Simulation summary

transition-state theory on optB88-vdW//r2SCAN+rVV10 predicts that the reaction MoOCl4 → MoOCl3* + Cl* at a full inhibitor layer of (dimethylamino)trimethylsilane (bound by SiMe3(NMe2) → SiC5H14N* + ½ H2; 2.0 per nm²), less one molecule per cell, on pristine Mo(110) (surface cell area 1.54 nm², p = 10 Pa) (remark: not checked against measurements; an upper limit; with estimated vibrations) has a log10 of the net rate per site in s⁻¹ at 250 °C, ignoring competing reactions of 4.2, a log10 of the net rate per site in s⁻¹ at 400 °C, ignoring competing reactions of 4.1 and a log10 of the net rate per site in s⁻¹ at 550 °C, ignoring competing reactions of 4.1.

HSE06 predicts that a vacancy of Hf next to a vacancy of O in HfZrO4 (Pc) (polar orthorhombic phase, Hf and Zr in alternate (001) planes, charge -3, spin 1/2, on the O site with 2 Hf and 1 Zr at a mean 2.11 Å, about C1 symmetry, nucleus: O with 2 Hf at 2.05 to 2.25 Å and 2 Zr at 2.15 to 2.27 Å, 5.44 Å from the atom with the most spin) has a ¹⁷O A-tensor eigenvalue of smallest magnitude of -10.4 MHz, an oxygen-17 hyperfine interaction tensor eigenvalue with the middle absolute value of -10.5 MHz, a ¹⁷O A-tensor eigenvalue of largest magnitude of -14.9 MHz and a core-polarization contribution to the ¹⁷O isotropic hyperfine coupling constant of 0.93 MHz.

scalar-relativistic MP2 gives an isolated pair of neutral Cr and Sb atoms (lowest electronic state found, relative to the separate atoms) (remark: not checked against measurements) a pair potential V(r) at r = 1.6 Å of 13.74 eV, a pair potential V(r) at r = 1.8 Å of 5.180 eV, a pair potential V(r) at r = 2 Å of 1.218 eV, a pair potential V(r) at r = 2.2 Å of -0.483 eV and a pair potential V(r) at r = 2.4 Å of -1.115 eV.

HSE06 ΔSCF on r2SCAN geometries gives an In atom (neighbours O at 2.11, 2.13, 2.15 and 2.25 Å; H at 1.85 Å; nearest metal Ga at 3.20 Å; 1.65 Å from the defect) at an O vacancy holding one H (charge -1; as H on metal; the missing O was bonded to 4 In; nearest metals In at 1.7 Å, In at 2.2 Å, In at 2.3 Å, In at 2.6 Å and In at 3.7 Å) in amorphous phase of In-Ga-Zn-O with 5:1:6 cation stoichiometry (remark: not checked against measurements; a learned potential made the glass; it may ionize in a larger cell; metals trap two of the electrons, and in HSE06 such forms are almost never as stable as charge +1; without the cell's charged background, about 0.2 eV higher per unit of positive charge) an In 3d binding energy relative to the average for indium in the defect-free film of 0.09 eV.

binary-encounter-Bethe (BEB) theory on Hartree-Fock orbitals with an ωB97M-V threshold gives gaseous TeMe(CF3) (name: methyl(trifluoromethyl)tellurium) (remark: not checked against measurements) a maximum total ionisation cross section by electron impact of 11.3 Å² and an electron kinetic energy at the ionisation cross-section peak (E_peak) of 82 eV.

LAK on r2SCAN geometries predicts that a Ga atom (neighbours O at 1.87, 1.89, 1.92, 2.05 and 2.18 Å; nearest metal Zn at 3.08 Å; 2.62 Å from the defect) at interstitial H (charge +1; as a hydroxyl; nearest metals Ga at 2.4 Å, Zn at 2.4 Å, Ga at 2.6 Å, Ga at 3.1 Å and Ga at 3.2 Å) in a-GaZnO (Ga:Zn = 5:1) (remark: such values missed their lab check; a learned potential made the glass) has a C_Q (e²qQ/h) of ⁷¹Ga of 16.3 MHz and a ηQ of 0.01.

rev-vdW-DF2 predicts that an ordered monolayer of the thiol C12H23F3S (R-SH → RS* + H*, R = 12,12,12-trifluorododecyl, H* on a surface anion) on bare (001) surface of the monoclinic polymorph of WO₃ (grafting density 1.84 molecules/nm², 1 per simulation cell) (remark: this kind of calculation missed its lab check; protons moved, so the layer isn't quite the equation's product) has a monolayer thickness (top atom of the uncoated surface to top atom of the molecules, excluding H) of 6.6 Å.

PBEsol gives the silver impurity atom on the (111) facet of Pt (platinum) (Fm-3m) (surface: vicinal (332) (unreconstructed), step: B (close-packed, triangular microfacet), terrace width: 12.8 Å, coverage: 1 Ag/8.3 Å of step, configuration: step-attached adatom) (remark: converged only to about 0.04 eV) a change in work function (Φ − Φ_clean) of -0.23 eV.

scalar-relativistic PBE0 predicts that an isolated pair of neutral Ba and W atoms (lowest electronic state found, relative to the separate atoms) (remark: not checked against measurements) has a pair potential V(r) at r = 0.4 Å of 8683.9 eV, a pair potential V(r) at r = 0.45 Å of 6008.3 eV, a pair potential V(r) at r = 0.5 Å of 4306.6 eV, a pair potential V(r) at r = 0.6 Å of 2370.1 eV, a pair potential V(r) at r = 0.7 Å of 1361.0 eV and a pair potential V(r) at r = 0.8 Å of 808.0 eV.

PBEsol on HSE06 geometries gives an Al monovacancy (V_{Al}) in θ-alumina (-2 charge state, spin-1/2, at the Al site with 4 O neighbors at an average distance of 1.77 Å, near-Cs symmetry) a sum of Al atomic spin populations of -0.01 electrons and a sum of O atomic spin populations of 1.01 electrons.

HSE06-D3(BJ)//r2SCAN+rVV10 predicts that the reaction GaCl(g) → GaCl* (adsorption of a growth species) on clean GaN(0001)-2×2 with Ga adatoms (1.05 nm² cell) (remark: not checked against measurements) has an adsorption energy E_ads (negative if bound) of -2.06 eV.

r2SCAN-D4//ωB97X-D3(BJ) gives the gas-phase dissociation n-C3F7OCF=CF2 → CF3CFCF2OCFCF2 + F (parent molecule: perfluoro(propyl vinyl ether)) (remark: not checked against measurements) a BDE at 0 K of 4.82 eV.